DFT-r2SCAN gives Pb_S^0 in B1 PbS (32-atom supercell) a calculated occupied-unoccupied gap of 0.000 eV.
PBE+D3(BJ) predicts that In_W (next to 6 S) in W2S3Te [P-3m1, trigonal] (with 25% indium) has a calculated occupied-unoccupied gap of 0.000 eV.
GFN1-xTB (tight binding) predicts that N substituting for S in 2H-MoS2 [P63/mmc] (1 in 16) (remark: doubtful: it relaxed to a cell whose proportions differ from the given one's by over 8%) has a calculated occupied-unoccupied gap of 0.000 eV.
DFT-HSE06 predicts that V_Ge^0 (next to 2 Ge and 2 Si) in Ge5Si [Cm, monoclinic] (30-atom supercell) has a calculated occupied-unoccupied gap of 0.000 eV.